With rev-vdW-DF2, we obtain for a 3-atom platinum nucleus on the surface of monolayer MoTe2 (unreacted with the surface) (remark: the same calculation in r2SCAN+rVV10 missed its lab check) an E(heaped or upright) − E(flat-lying) of 0.01 eV. Calculations on Si2Cl6* → SiCl2SiCl3* + Cl* on Si-terminated C54-TiSi2(111) with preadsorbed C6H6 at 1.7 nm⁻² (lateral cell area: 1.82 nm²) with rev-vdW-DF2 (remark: this method missed its lab check on clean surfaces' barriers; the clean surface's cell may differ in width; it binds differently on the clean surface) yield a ΔΔE_TS (covered − clean, each vs. gas phase) of -0.32 eV. With r²SCAN+rVV10, we obtain for Al2S2Se quintuple layer of α-In2Se3 type (S-Al-Se-Al-S from the top) (polar starting point (bottom metal in tetrahedra, top metal in octahedra), relaxed) (remark: not checked against measurements; another form is lower than the polar one) an Al-Se distance for Al with 4 neighbors of 2.29 Å, an Al-S distance for Al with 4 neighbors of 2.31 Å, an Al-S distance for Al with 6 neighbors of 2.35 Å and an Al-Se distance for Al with 6 neighbors of 2.64 Å. Calculations on the reaction O-H* + O-La(iPrCp)2* → (O)2La(iPrCp)* + iPrCpH (later ligand exchange; following O-H* + La(iPrCp)3 → O-La(iPrCp)2* + iPrCpH; the grafted La is bonded to one O and two OH of the surface) on hydroxylated hexagonal La2O3(0001) (10.0 OH nm⁻²) (lateral cell area of 1.20 nm²) with HSE06-D3(BJ)//r²SCAN+rVV10 (remark: not checked against measurements) yield a reaction energy including product desorption of 2.08 eV, a ΔE_r at the best site identified, products at infinite separation of 2.02 eV, a pre-desorption reaction energy (to adsorbed products) of 0.90 eV and an energy required to desorb the gaseous product of 1.18 eV. Calculations on a pair made of Al on the Hf site and a H interstitial defect (Al_Hf–H_i) in orthorhombic HfO2 (space group No. 29) (charge -1, spin 1/2, about C1 symmetry, nucleus: Hf with 7 O at 2.03 to 2.27 Å, 5.91 Å from the atom with the most spin) with DD-PBE0 on HSE06 geometries (remark: hardly checked against measurements for such a metal; this charge is never the stable one; the electron may be partly the host's own; the orbital term is left out, and may be large; the isotropic part lacks core polarization) yield a ¹⁷⁷Hf Fermi contact hyperfine interaction of 13.5 MHz and an axial part (A∥ − A_iso)/2 of the ¹⁷⁷Hf hyperfine tensor of 0.39 MHz. With DFT (LDA), we obtain for an anatase cell of 16 TiO2 units with 2 of its Ti sites occupied by W and 1 left vacant (lowest-energy configuration found, zero stress, space group C2, axes of the ideal anatase cell with a ≤ b) (remark: the same calculation in r2SCAN+rVV10 missed its lab check) an a-axis soft-mode frequency of 218 cm^-1, a b-axis soft-mode frequency of 218 cm^-1, a soft-mode frequency along the c axis of 337 cm^-1, a fraction of the a-axis ionic permittivity due to the soft mode of 0.08, a ratio of the soft-mode dielectric strength to the ionic permittivity along b of 0.08 and a Δε_soft/ε_ion along c of 0.50. With DFT-HSE06, we obtain for extra O atom at an interstitial site near the amorphous Al2O3/amorphous InGa3Zn2O8 interface (a-InGa3Zn2O8 at 5.8 Å from interface 1, charge state +2: 1 O, charge state -2: 1 Ga + 2 In + 1 Zn) (remark: one site in one model; a metastable level; the glass itself may hold the carrier; the defect moves or rebonds away from this site; its depth differs with its charge; this method missed its lab check) a thermodynamic transition level ε(0/-1) relative to the valence band maximum of amorphous InGa3Zn2O8 of 2.23 eV, a CTL (0/-1) depth below the a-InGa3Zn2O8 CBM of 0.63 eV, a thermodynamic transition level ε(0/-1) relative to the valence band maximum of amorphous Al2O3 of 1.81 eV and a CTL (0/-1) depth below the a-Al2O3 CBM of 3.62 eV. Calculations on the band of the antisymmetric deformation of CH3 bonded to Ga (4 modes per cell) at the reacting site after the step Hf-O-H* + GaMe3 → Hf-O-GaMe2* + CH4 (earlier: HfCl4 binds at O-H and loses Cl as HCl, then H2O replaces the grafted group's Cl with OH, releasing HCl (three times)) on α-cristobalite SiO2(101) with 4.9 single silanols per nm² (1.6 nm² cell) with r²SCAN+rVV10 (remark: such values missed their lab check in r2SCAN+rVV10; the product may have lower forms) yield a harmonic wavenumber of the lowest mode in the band of 1437 cm^-1 and an ω_harm (highest mode of the band) of 1449 cm^-1. With r²SCAN + Landauer transport, we obtain for Sn substituting for Cu at the (112)[1-10] symmetric tilt grain boundary in θ-CuAl2 (1.21 solute atoms per nm²) (remark: this method missed its lab check on pure metals' clean boundaries; may include another fault beside the boundary; a lower structure may exist; may not be converged) an increase in resistance-area product over the clean boundary of 0.064 fΩ m², an area-specific resistance of 0.652 fΩ m², a ⟨R⟩, average electron reflection probability of 39.3 % and an area-normalized Landauer conductance of 0.6034 ×10¹⁵ S/m². With HSE06 on r²SCAN geometries, we obtain for an O atom (bonded to 1 In and 3 Zn; 3.05 Å from the defect) at an O vacancy holding one H (charge -1; as H on metal; the missing O was bonded to 2 In, 1 Ga and 1 Zn; nearest metals Ga at 1.8 Å, In at 2.1 Å, In at 2.2 Å, Zn at 2.2 Å and In at 3.5 Å) in non-crystalline In–Ga–Zn oxide with [In]:[Ga]:[Zn] = 5:1:3 (remark: such values missed their lab check; a learned potential made the glass; it may ionize in a larger cell; metals trap two of the electrons, and in HSE06 such forms are almost never as stable as charge +1; the sign means little, as η is near 1) a C_Q (e²qQ/h) of ¹⁷O of 2.23 MHz. With DFT-HSE06, we obtain for H_i in the interface region of HfO2 on In-terminated InAs(001) (1.3 Å into the InAs from interface 1, the upper cation-terminated (001) face of InAs against HfO2, bonded to 1 O at charge +1, bonded to 1 O at charge -1) (remark: one site in one model; one charge is only metastable; the H stays a proton, with its electrons on the stack's own atoms; its depth differs with its charge; this method missed its lab check) a thermodynamic transition level ε(0/-1) relative to the valence band maximum of amorphous HfO2 of 1.88 eV and a CTL (0/-1) depth below the a-HfO2 CBM of 3.68 eV. Calculations on SiHMe3 adsorbed on θ-TaN(0001), with a full layer of NH in the places of the next N (coverage 1.12 × 10¹⁴ cm⁻², molecular state) with r²SCAN+rVV10 (remark: an idealized termination) yield a net charge of the adsorbed species by Bader partitioning of -0.01 e and a Φ(with adsorbate) − Φ(without adsorbate) of 0.30 eV. With B2GP-PLYP-D3(BJ)//ωB97X-D3(BJ), we obtain for the gas-phase dissociative electron attachment e⁻ + Ni(OH)(dmamp) → Ni(OH)⁻ + dmamp (dmamp: 1-dimethylamino-2-methyl-2-propoxo) (remark: not checked against measurements; a ground state's spin is unsure) a thermochemical threshold E_th(0 K) of 3.89 eV. With HSE06 ΔSCF, we obtain for an O atom (bonded to 3 Si at 1.75 to 1.80 Å; 4.4 Å from the defect's centre; 2.8 Å into the amorphous SiO2 from the interface) at an O vacancy (charge +2; 5.4 Å into the amorphous SiO2 from the interface) in a stack of SiO2 on 4H-SiC(1-100) (remark: atoms' shifts narrowly missed their lab check; one small model of the interface) an O 1s CLS vs. mean BE inside defect-free a-SiO2 of 2.94 eV. Calculations on the reaction AlH3(N(CH3)3)* → AlH2(N(CH3)3)* + H* on Al/Ir-terminated IrAl(110) precovered with 3.9 Al per nm² (lateral cell area: 1.02 nm²) with harmonic transition-state theory on r²SCAN+rVV10//rev-vdW-DF2 (remark: the same calculation in rev-vdW-DF2 missed its lab check on clean surfaces' barriers; the surface itself rearranges; the barrier may be far too high, as the path may not begin at the reactant's lowest pose; the saddle has no imaginary mode on a rigid slab; an earlier saddle may be higher; may be too fast, as any rise to the separated fragments isn't counted) yield a log10(k_1/s⁻¹), forward step, T = 200 °C of 11.1, a log10(k_1/s⁻¹), forward step, T = 300 °C of 11.6 and a log10(k_1/s⁻¹), forward step, T = 400 °C of 12.0. Calculations on the product complex of the gas-phase protolysis Rh(EtCp)(CO)2 + N2H4 → Rh(NH2NH)(CO)2 + EtCpH (singlet; EtCpH: 1-ethylcyclopentadiene) with PBE0-D3(BJ)//ωB97X-D3(BJ) (remark: not checked against measurements) yield a relative enthalpy at 298 K (vs. separated reactants) of 52.9 kJ/mol.